First-principles data

Within RPBE on rescaled r2SCAN geometries, a free-standing (010) slab, 1.7 nm thick, of HfSi<sub>2</sub> (hafnium disilicide) (Cmcm, orthorhombic) (slab of 11 atomic planes cleaved to leave Si 2.10 Å above the underlying Hf plane on each face, conduction along [100] at 300 K) (remark: not checked against measurements) is found to have a ballistic conductance per unit width for a Fermi level shift of -0.2 eV of 13.1 G₀/nm, a ballistic conductance per unit width for a Fermi level shift of -0.1 eV of 12.8 G₀/nm, a ballistic conductance per unit width for a Fermi level shift of +0.1 eV of 12.1 G₀/nm and a ballistic conductance per unit width for a Fermi level shift of +0.2 eV of 11.8 G₀/nm.
Within r2SCAN with a full core hole, an O atom (neighbours Ga at 1.86 Å (which has 4 O), In at 2.09 Å (5 O), In at 2.21 Å (6 O)) in InGaZnO<sub>4</sub> (amorphous, low density, 4.75 g/cm³) (quenched structure 8, no defects, broadening of 1 eV, energy axis shifted so the ZnO peak matches experiment) (remark: such values missed their lab check; a learned potential made the glass) is found to have an E<sub>onset</sub> (O K-edge, σ = 0.25 Mb) of 531.42 eV, a center of gravity of the O K-edge absorption from 528 to 548 eV of 538.14 eV, an energy position of peak 1 of 2 in the O K-edge X-ray absorption near-edge structure of 534.4 eV and an O K-edge photoabsorption peak location (no. 2 of 2) of 538.4 eV.